Calculated properties

r²SCAN run on Sc4Mg5Zr4 in I4/m finished: average Bader volume of Sc = 19.5 Å3, average Bader volume of Mg = 20.3 Å3, average Bader volume of Zr = 31.5 Å3
r²SCAN run on Al5PdSr in No. 123 finished: reflectance at 450 nm = 60 %, reflectance at 550 nm = 64 %, reflectance at 633 nm = 63 %, reflectance at 650 nm = 62 %